DFT results

Si(111):H (1 H per top Si), etch step (*Si)Si(OH)3 + H2O(g) + NH3(g) → *SiH + NH3(g) + Si(OH)4(g) (H2O breaking the last Si-Si back bond, with NH3 as the proton's relay; once the site has reacted with 2 H2O), 1.15 nm² cell | transition-state theory on HSE06-D3(BJ)//r2SCAN+rVV10 with a ωB97M-V cluster correction (remark: r2SCAN+rVV10 missed its lab check on barriers; a higher saddle may lie on the way) | log10 of the rate constant in s⁻¹ for passage from the adsorbed state through the TS at 25 °C -4.4 | log10 of the rate constant in s⁻¹ for passage from the adsorbed state through the TS at 250 °C 2.0 | log10 of the rate constant in s⁻¹ for passage from the adsorbed state through the TS at 600 °C 5.4
OH-terminated a-SiO<sub>2</sub>, 4.1 OH/nm², etch step (*O)2SiF(OH) + HF(g) + HF(g) → (*O)SiF2(OH) + *OH + HF(g) (HF breaking the Si-O back bond, with a second HF as the proton's relay), at a site where one Si atom starts bonded to F at 1.59, O at 1.59, O at 1.61, O at 1.63 Å, 1.45 nm² cell | transition-state theory on HSE06-D3(BJ)//r2SCAN+rVV10 (remark: r2SCAN+rVV10 missed its lab check on barriers; one patch of a glass that a learned potential made; one site of one small amorphous model; the reference surface relaxed to a lower form; the surface is metastable, as it has a lower form) | lg(k/s⁻¹) at 25 °C, reactant already adsorbed -3.6 | lg(k/s⁻¹) at 250 °C, reactant already adsorbed 2.8 | lg(k/s⁻¹) at 600 °C, reactant already adsorbed 6.1